DFT results

| Crystal | Space group | Theory | Result |
|---|---|---|---|
| Zr4NiGa | P4/mcc, #124 | r2SCAN | calculated band-gap energy 0.00 eV |
| HfPd5 | Cmmm, #65 | r2SCAN | net spin moment 0.00 μB/atom |
| PrPd3Sb2 | C2/m | r2SCAN | ω_p,mid/ω_p,max (principal values) 0.73; solar absorptance of a flat surface 46 %; T_vis (daylight, 10 nm thick film) 33 %; plasmonic FOM (−Re ε/Im ε) at 633 nm 0.01; reflectance (633 nm) 48 %; ΔR between polarizations at 633 nm 7 points |
| wolframite InTaO4 | P2/c | r2SCAN | calculated band-gap energy 4.26 eV |